{"formula": "Ag₂CuIn", "sg": "F4̄3m, no. 216", "xc": "PBEsol+D3", "computed band gap [eV]": 0.00}
{"formula": "B₂PAs", "sg": "I4̄2d, no. 122", "case": "-4.5% strain along [110], no Poisson relaxation", "xc": "DFT-r2SCAN", "lowest optical phonon frequency at Γ (imaginary shown as negative) [1/cm]": 223.9}
{"formula": "Na₂LaYSe₄", "sg": "P2/m, no. 10", "xc": "r²SCAN+D3(BJ)", "remark": "doubtful", "m_e* [m_0]": 0.56}
{"formula": "ZrS2", "sg": "P63mc", "case": "-1.5% biaxial strain in the (0001) plane", "xc": "DFT (LDA)", "average volume per atom [Å3/atom]": 20.7}
{"formula": "Ca₄Ru", "sg": "Pm3̄m, no. 221", "xc": "HISS", "average volume per atom [Å3/atom]": 34.9}
{"formula": "Ga3AlPAs3", "sg": "R3m", "case": "+2.4% biaxial strain in the (11-20) plane, other dimensions held", "xc": "DFT-PBEsol", "E_strained − E_unstrained [meV atom⁻¹]": 13.54, "mean in-plane stress σ_∥ (positive = tensile) [GPa]": 3.888}
{"formula": "Cu₂GeS₂Te", "sg": "Cm, no. 8", "xc": "r²SCAN+D3(BJ)", "remark": "doubtful", "computed band gap [eV]": 0.49}
{"formula": "In2P2S2Te3Se3", "sg": "P1", "xc": "DFT-r2SCAN", "orientationally averaged effective hole mass (harmonic average) [m_0]": 0.683, "highest Gamma-point phonon wavenumber of the calculated cell [1/cm]": 527.0, "mixing enthalpy with respect to P1 InPSSe₃ and P1 InPSTe₃ [meV atom⁻¹]": 8.513}